Simulation summary

InGaZnO4 [#10], defect pair of a Li dopant on a Zn site and a Ga-on-Zn antisite defect, Ga and Zn ordered in rows, charge +1, spin 1/2, about C1 symmetry, nucleus: In with 6 O at 2.15 to 2.26 Å, 3.11 Å from the atom with the most spin
functional: r²SCAN on HSE06 geometries
quadrupolar coupling constant CQ of ¹¹⁵In: 197 MHz
∫(ρ↑ − ρ↓) dV over the atom's Voronoi cell: -0.003 electrons

bixbyite In2O3 [Ia-3], Mo on In's site next to interstitial F, charge +1, spin 1/2, on the In site with 6 O at a mean 2.19 Å, about C1 symmetry, nucleus: In with 6 O at 2.17 to 2.31 Å, 3.75 Å from the atom with the most spin
functional: PBEsol on HSE06 geometries
quadrupolar coupling constant CQ of ¹¹⁵In: 174 MHz
∫(ρ↑ − ρ↓) dV over the atom's Voronoi cell: 0.008 electrons